{"compound": "W6C5", "space_group": "C2/m", "method": "r²SCAN", "formation energy from the elements [eV/atom]": 0.1}